First-principles data

orthorhombic YZr3Ir2 (Pmc2_1, #26) / DFT (r2SCAN) / formation energy -0.78 eV atom⁻¹
monoclinic Ag8Hg3PdGe4Te8S8 (C2, #5) / r2SCAN+rVV10 / formation energy -0.15 eV atom⁻¹
cubic Cd3BeSe4 (P-43m, #215) / r2SCAN+rVV10 / formation energy -0.74 eV atom⁻¹
hexagonal TmMgAu (P-62m, #189) / DFT (r2SCAN) / formation energy -0.74 eV atom⁻¹